According to DFT-LDA, InGa4AlNSb5 (space group Cm, no. 8) has a cell volume per atom of 25.4 Å³ per atom.
According to PET-MAD-S 1.6 (machine-learned potential), PtSeO4 (space group I-4, no. 82) (remark: without LO-TO splitting) has a highest optical phonon frequency at Γ of 753 cm-1.
According to DFT (PBEsol), TiSiC2 (space group P-4m2) (remark: doubtful: the gap is so narrow that the bands may be inverted) has an average electron effective mass of 0.43 m_0.
According to HSE06 hybrid DFT, ordered YP0.25Sb0.75 (space group Cmmm, no. 65) has a computed energy band gap of 0.00 eV.
According to PET-OMat-S (machine-learned potential), MgLaCu2Al (space group I-4m2) has an E_f of -0.26 eV atom⁻¹.
At the r2SCAN meta-GGA level, AuAlS2 (space group P63/mmc, no. 194) shows a total (electronic + ionic) dielectric constant of 9.7.
At the HSE06 hybrid DFT level, Ba2AuBi (space group Fm-3m, no. 225) (on the lattice of Ba2AuSb) shows a computed energy band gap of 0.76 eV.
At the PBEsol+D3(BJ) level, ZnIn2SnP4 (space group I-42m, no. 121) shows an E_f of -0.14 eV atom⁻¹.